DFT results

B4Fe4PdPt (P4/m), FM ordering
functional: DFT (PBEsol)
N(E) within ~0.4 eV of EF: 0.723 states/eV per atom
spin polarisation of the electronic states near the Fermi level: -27.93 %
highest spin moment of any atom: 1.833 μ_B

CuGaSr (P63/mmc)
functional: HSEsol
remark: without LO-TO splitting
highest-frequency Γ mode without LO–TO splitting: 175 cm-1

CCrN4Zr4 (Imm2)
functional: N12
theoretical bandgap energy: 0.00 eV

ordered Sn1.25Ge0.75Pb (P3m1)
functional: MACE-MPA-0 (machine-learned potential)
K0: 36 GPa